DFT results

According to ωB97X-D3(BJ), gaseous Se(OiPr)2⁺ (doublet, cation of: diisopropoxoselenium) has a min. Se-O distance (centre to ligand) of 1.685 Å, a longest centre–ligand distance r_max(Se–O) of 1.706 Å and an oxygen–selenium–oxygen angle of 101 deg.